Computed values

Calculations on the Hf-Co-Au compound HfCo2Au in P4/mmm with r2SCAN meta-GGA yield a V_zz at the Hf nucleus of 0.80 ×10²¹ V/m², a Hf quadrupolar coupling constant C_Q (absolute value) of 65.0 MHz, a highest-frequency Hf NQR line of 13.9 MHz and a (V_xx − V_yy)/V_zz at the Co site of 0.27.